DFT results

cubic W (Im-3m), solute Mo on the (110) surface, surface: vicinal (5 4 -1), unreconstructed, step direction: [1-11], terrace width: 11.6 Å, coverage: 1 Mo per 8.2 Å of step, site: step-attached adatom by RPBE on rescaled PBEsol geometries -> magnetic moment on the Mo atom 0.0 μB
NbB2 (P6/mmm), Mo migration by the interstitial mechanism by r2SCAN -> m_Mo, lowest-energy state 0 μB, relaxation volume in the lowest-energy state 26.7 Å^3, shortest Mo-B distance in the lowest-energy state 2.02 angstrom